1. monoclinic HfO$_2$ (P2$_1$/c, no. 14), complex of a N interstitial and a Sn atom occupying a Hf lattice site, charge -1, on the O site with 3 Hf at 2.04 to 2.14 Å: r²SCAN Q_Hf (Bader, single atom at r = 5.4 Å from the defect centre) 2.65 e, Q_Hf (Bader, single atom at r = 5.5 Å from the defect centre) 2.64 e